DFT results

- tetragonal NiCoMnAs (P4/nmm): GGA-PBE formation energy -0.08 eV/atom